compound & system & method & lattice constant a [Å] & mass density [g cm⁻³] & mean nearest-neighbor separation [Å] & min. Al–1NN distance [Å] & longest Al–neighbour distance in the first coordination sphere [Å] & ε⊥ (normal to the (0001) plane) [%] \\
\hline
2H delafossite AuAlO₂ & -0.5% (0001) biaxial strain & DFT-PBEsol & 2.892 & 9.540 & 1.973 & 1.923 & 1.923 & 0.210 \\